Computed values

MgHf3ZrN5 in Cm / MACE-MPA-0 (machine-learned potential) / S-wave velocity of the polycrystalline material: 3.601 km/s / Debye temperature derived from elastic moduli: 527.8 K
RbLiBr2 in P4/nmm, no. 129, Te_Br center (6-fold site), 1 out of 16 / GGA-PBEsol / total magnetic moment per cell: 1 Bohr magnetons / largest atomic spin magnetic moment: 0.474 Bohr magnetons
CrC (chromium monocarbide) in Cmcm, no. 63 / r²SCAN / computed E_gap: 0.00 eV
TiMo5Al2 in R-3m, no. 166, V_Mo^0 center (next to 4 Al, 9 Mo and 1 Ti), 32-atom simulation cell / SOGGA11 / mean density of states in a window of roughly ±0.4 eV centred on E_F: 0.836 states/eV per atom
Sc2InAlN4(110) in P4/mmm, no. 123, slab thickness = 11.1 Å / GGA-PBEsol / electron affinity: 3.45 eV
CaMg6Y2 in P-31m, neutral Mg vacancy, 54-atom cell, from the pure elements / HSE (remark: doubtful: it includes the strain energy of another functional's geometry) / energy of formation: 1.33 eV
SrLuCuSe3 in Cmcm, S substituting for Se (5-fold site), 1 in 18 / r²SCAN / energy of substitution: -0.30 eV
Mg4ZnIn5 in P-1, no. 2 / r²SCAN / a-axis lattice constant: 5.410 Å / lattice constant b: 6.307 Å / c: 7.177 Å
AgAl in Fd-3m, no. 227, Zn_Al center, 1 out of 16 / AM05 / mean density of states in a window of roughly ±0.4 eV centred on E_F: 0.357 states/eV per atom
LaRu2GeN in Cmcm, no. 63 / HSE / mean density of states in a window of roughly ±0.2 eV centred on E_F: 0.350 states/eV per atom
PdNiAu6(100) in I4/mmm, no. 139, slab thickness = 8.1 Å / HSE (remark: doubtful) / mean density of states in a window of roughly ±0.2 eV centred on E_F: 0.265 states/eV per atom
Au4In5Sn3 in R3m, Cd substituting for In (site 1 of 5), 20% Cd / vdW-DF-cx / mean density of states in a window of roughly ±0.4 eV centred on E_F: 0.352 states/eV per atom